compound & system & theory & remark & result \\
\hline
an In vacancy near the interface of pseudomorphic In0.5Ga0.5As on InP(001) & 2.2 Å into the In0.5Ga0.5As from interface 1, at a site bonded to 4 As & HSE06 & one site in one model; a metastable level; the defect moves or rebonds away from this site; this method missed its lab check & transition level above valence band of In0.5Ga0.5As (+3/+2) 0.14 eV; transition level below conduction band of In0.5Ga0.5As (+3/+2) 0.37 eV; transition level above valence band of InP (+3/+2) 0.60 eV; transition level below conduction band of InP (+3/+2) 0.72 eV \\
O vacancy in the interfacial region between Al$_2$O$_3$ and the As-terminated In$_{0.5}$Ga$_{0.5}$As(001) substrate & interface 1 (upper In$_{0.5}$Ga$_{0.5}$As(001), As-terminated, against Al$_2$O$_3$) + 1.8 Å into a-Al$_2$O$_3$, site with 4 bonded Al & r2SCAN & one site in one model; one charge is only metastable; the carrier is trapped on other atoms nearby; the same calculation in HSE06 missed its lab check & transition level above valence band of In0.5Ga0.5As (+1/0) -0.43 eV \\